Simulation summary

Formula & System & Theory & Remark & Result \\
\hline
Mo(110)/a-SiO₂/Mo(110) stack with 1.8 extra O atoms per nm² & mean line of the regular O atoms 3 to 5.5 Å from the metal in the amorphous SiO2 in a stack & PBEsol on r²SCAN geometries & one small model of the interface; the stack has a lower, rebuilt form & 1σ site-to-site variation in initial-state ΔBE(O 1s) 0.21 eV \\
amorphous InGaZnO₄ quenched at 3 K/ps & 96 O atoms, defect-free, quenched sample 1 & r2SCAN & not checked against measurements; a learned potential made the glass & width (standard deviation) of the distribution of initial-state 1s shifts over oxygen atoms 0.35 eV; most negative initial-state O 1s XPS chemical shift from the mean binding energy -0.92 eV; most positive initial-state O 1s chemical shift from the average binding energy of these oxygen atoms 0.87 eV \\
HfO₂/SiO₂/Si(110) & mean line of the regular O atoms inside the amorphous HfO2 in a stack & PBEsol on HSE06 geometries & one small model of the interface & 1σ site-to-site variation in initial-state ΔBE(O 1s) 0.32 eV \\
amorphous In-Ga-Zn oxide (In:Ga:Zn = 2:1:1) & 99 O atoms, defect-free, quenched sample 4 & r2SCAN & not checked against measurements; a learned potential made the glass & width (standard deviation) of the distribution of initial-state 1s shifts over oxygen atoms 0.33 eV; most negative initial-state O 1s XPS chemical shift from the mean binding energy -0.67 eV; most positive initial-state O 1s chemical shift from the average binding energy of these oxygen atoms 0.82 eV \\
amorphous HfO2 between TiN(001) electrodes with 5.2 more O per nm² & mean line of the regular O atoms 3 to 5.5 Å from the metal in the amorphous HfO2 in a stack & PBEsol on r²SCAN geometries & one small model of the interface; the stack has a lower, rebuilt form & 1σ site-to-site variation in initial-state ΔBE(O 1s) 0.27 eV \\
HfO₂ on In₂O₃ (both amorphous) & mean line of the regular O atoms inside the amorphous HfO2 in a stack & PBEsol on HSE06 geometries & one small model of the interface & 1σ site-to-site variation in initial-state ΔBE(O 1s) 0.23 eV \\
monoclinic HfO2(010) between Mo(110) electrodes & mean line of the regular O atoms 3 to 5.5 Å from the metal in the monoclinic HfO2(010) in a stack & PBEsol on r²SCAN geometries & one small model of the interface & 1σ site-to-site variation in initial-state ΔBE(O 1s) 0.32 eV \\
Al₂SiO₅/GaN(0001) interface & mean line of the regular O atoms inside the amorphous Al2SiO5 in a stack & PBEsol on HSE06 geometries & one small model of the interface & 1σ site-to-site variation in initial-state ΔBE(O 1s) 0.71 eV \\
Al₂O₃ on InGa₃Zn₂O₈ (both amorphous) & mean line of the regular O atoms inside the amorphous Al2O3 in a stack & PBEsol on HSE06 geometries & one small model of the interface & 1σ site-to-site variation in initial-state ΔBE(O 1s) 0.45 eV \\
HfO₂ on In₃GaZn₂O₈ (both amorphous) & mean line of the regular O atoms inside the amorphous HfO2 in a stack & PBEsol on HSE06 geometries & one small model of the interface & 1σ site-to-site variation in initial-state ΔBE(O 1s) 0.28 eV \\
a-SiO₂ on a-InGaZnO₄ (model 2) & mean line of the regular O atoms inside the amorphous InGaZnO4 in a stack & PBEsol on HSE06 geometries & one small model of the interface & 1σ site-to-site variation in initial-state ΔBE(O 1s) 0.33 eV \\
La₂O₃ on SiO₂ (both amorphous) & mean line of the regular O atoms inside the amorphous SiO2 in a stack & PBEsol on HSE06 geometries & one small model of the interface & 1σ site-to-site variation in initial-state ΔBE(O 1s) 0.13 eV \\
amorphous oxide with a metal composition of In:Ga:Zn = 3:1:2 & 96 O atoms, defect-free, quenched sample 5 & r2SCAN & not checked against measurements; a learned potential made the glass & width (standard deviation) of the distribution of initial-state 1s shifts over oxygen atoms 0.31 eV; most negative initial-state O 1s XPS chemical shift from the mean binding energy -0.71 eV; most positive initial-state O 1s chemical shift from the average binding energy of these oxygen atoms 0.76 eV \\
model 2 of the SiO₂/Si(111) interface & mean line of the regular O atoms inside the amorphous SiO2 in a stack & PBEsol on HSE06 geometries & one small model of the interface & 1σ site-to-site variation in initial-state ΔBE(O 1s) 0.12 eV \\
amorphous oxide with a metal composition of In:Ga:Zn = 4:2:3 & 96 O atoms, defect-free, quenched sample 2 & r2SCAN & not checked against measurements; a learned potential made the glass & width (standard deviation) of the distribution of initial-state 1s shifts over oxygen atoms 0.33 eV; most negative initial-state O 1s XPS chemical shift from the mean binding energy -0.60 eV; most positive initial-state O 1s chemical shift from the average binding energy of these oxygen atoms 0.83 eV \\
TaN(001)/m-HfO₂(001)/TaN(001) stack & mean line of the regular O atoms 3 to 5.5 Å from the metal in the monoclinic HfO2(001) in a stack & PBEsol on r²SCAN geometries & one small model of the interface; the stack has a lower, rebuilt form & 1σ site-to-site variation in initial-state ΔBE(O 1s) 0.31 eV \\
GeO2 on Ge(111) & mean line of the regular O atoms inside the amorphous GeO2 in a stack & PBEsol on HSE06 geometries & one small model of the interface & 1σ site-to-site variation in initial-state ΔBE(O 1s) 0.15 eV \\
amorphous Ga-Zn oxide (Ga:Zn = 5:1) & 102 O atoms, defect-free, quenched sample 1 & r2SCAN & not checked against measurements; a learned potential made the glass & width (standard deviation) of the distribution of initial-state 1s shifts over oxygen atoms 0.39 eV; most negative initial-state O 1s XPS chemical shift from the mean binding energy -1.07 eV; most positive initial-state O 1s chemical shift from the average binding energy of these oxygen atoms 0.94 eV \\
HfO2/SiO2 on Si0.75Ge0.25(001) strained to Si & mean line of the regular O atoms inside the amorphous HfO2 in a stack & PBEsol on HSE06 geometries & one small model of the interface; the alloy is an ordered stand-in & 1σ site-to-site variation in initial-state ΔBE(O 1s) 0.23 eV \\
amorphous oxide with a metal composition of In:Ga:Zn = 1:2:1 & 99 O atoms, defect-free, quenched sample 4 & r2SCAN & not checked against measurements; a learned potential made the glass & width (standard deviation) of the distribution of initial-state 1s shifts over oxygen atoms 0.37 eV; most negative initial-state O 1s XPS chemical shift from the mean binding energy -0.87 eV; most positive initial-state O 1s chemical shift from the average binding energy of these oxygen atoms 0.71 eV \\
amorphous La2O3 on amorphous HfO2 & mean line of the regular O atoms inside the amorphous La2O3 in a stack & PBEsol on HSE06 geometries & one small model of the interface & 1σ site-to-site variation in initial-state ΔBE(O 1s) 0.14 eV \\
Al2O3 on Ge(001) & mean line of the regular O atoms inside the amorphous Al2O3 in a stack & PBEsol on HSE06 geometries & one small model of the interface & 1σ site-to-site variation in initial-state ΔBE(O 1s) 0.46 eV \\